## GaP, W-on-Ga substitution, charge +1, spin 1, about Td symmetry, nucleus: P with 4 Ga at 2.35 to 2.37 Å, 4.54 Å from the atom with the most spin, mean of 12 alike
DD-PBE0 on HSE06 geometries results
remark: the isotropic part lacks core polarization
³¹P Fermi contact hyperfine constant: 1.77 MHz
³¹P anisotropic hyperfine coupling constant b (A∥ = a + 2b): -0.53 MHz